First-principles data

Within r2SCAN+rVV10, Mg7Bi3N2 (Cmmm) is found to have an E_exf of 22.8 meV/Å², an E_exf of 35 meV per atom, an E_exf (lower-energy stacking) of 51.4 meV/Å², a monolayer DOS at E_F of 0.22 per eV per atom and a monolayer work function of 4.81 eV.
GaAl2Te3 (C2/m) was studied in r2SCAN+rVV10, where its E_exf equals 13.8 meV/Å², its E_exf equals 56 meV per atom, its single-layer ionisation potential equals 5.19 eV and its electron affinity of an isolated layer equals 3.21 eV.